Q: What does r2SCAN+U give for Ca₄MnFe₃Si₁₀O₃₀ (P1)?
A: The electron density-of-states effective mass is 14 m₀, the CB effective density of states at 300 K is 1.3e+21 cm⁻³, the splitting between the lowest CB and the next like-spin CB is 0.73 eV, the m_h is 16 m₀, the m_h* (DOS) is 10 m₀ and the effective valence band density of states (300 K) is 7.9e+20 cm⁻³.

Q: What does r2SCAN+U give for Mg₂NiWO₆ (R3)?
A: The shortest W–O bond length is 1.88 Å, the shortest Mg–O bond length is 2.00 Å and the shortest Ni–O bond length is 2.02 Å.

Task: estimate the r2SCAN+rVV10 result for PbBi₂O₄ (C2/m).
Answer: hole effective mass along the b axis 0.78 m₀, m_h* at 36° from [101] 1.9 m₀ and m_h* at 21° from [101̄] 7.7 m₀

Q: What does r2SCAN meta-GGA give for Ta12O29 (C2/m)?
A: The single-crystal elastic constant C44 is 49.4 GPa, the single-crystal elastic constant C55 is 51.7 GPa, the single-crystal elastic constant C66 is 43.3 GPa, the single-crystal elastic constant C15 is 0.6 GPa, the single-crystal elastic constant C25 is -1.5 GPa and the single-crystal elastic constant C35 is 6.0 GPa.

Task: estimate the r2SCAN meta-GGA result for weberite-type Gd₃NbO₇ (C222₁).
Answer: Gd 5d orbital occupancy per atom 1.2, centroid of the occupied Gd 5d PDOS (E_VBM = 0) -2.49 eV, Gd 4f orbital occupancy per atom 7.1, centroid of the occupied Gd 4f PDOS (E_VBM = 0) -2.27 eV, Nb 4d orbital occupancy per atom 2.5 and centroid of the occupied Nb 4d PDOS (E_VBM = 0) -3.98 eV

Q: What does r2SCAN meta-GGA give for Rb₂Bi(ClO₄)₅ (P1̄)?
A: The Rb 4p orbital occupancy per atom is 6.0, the centroid of the occupied Rb 4p PDOS (E_VBM = 0) is -7.73 eV, the Bi 6s orbital occupancy per atom is 1.9, the centroid of the occupied Bi 6s PDOS (E_VBM = 0) is -8.21 eV, the Bi 6p orbital occupancy per atom is 1.2 and the centroid of the occupied Bi 6p PDOS (E_VBM = 0) is -5.12 eV.

Q: What does r2SCAN meta-GGA give for Nb2Co3Ir (P63/mmc)?
A: The magnetic moment is 0.00 Bohr magnetons per atom.

Task: estimate the r2SCAN meta-GGA result for Ca2Pt2Cd (Immm).
Answer: K_0 81 GPa